Calculated properties

crystal & case & functional & remark & mean initial-state O 1s binding-energy shift (relative to the same atoms without the defect) [eV] \\
\hline
underdense amorphous InGaZnO4 of density 5.53 g/cm³ & 12 O atoms (those within 4 Å of the defect) at an O vacancy holding one H (charge -1; as H on metal; the missing O was bonded to 1 Ga and 2 Zn; nearest metals Ga at 1.8 Å, Zn at 2.1 Å, Zn at 2.6 Å, In at 2.9 Å and Ga at 3.1 Å) & r²SCAN & not checked against measurements; a learned potential made the glass; the structure isn't a minimum in HSE06; it may ionize in a larger cell; metals trap two of the electrons, and in HSE06 such forms are almost never as stable as charge +1; includes a lasting rearrangement of the glass; without the cell's charged background, about 0.2 eV higher per unit of positive charge & 0.03 \\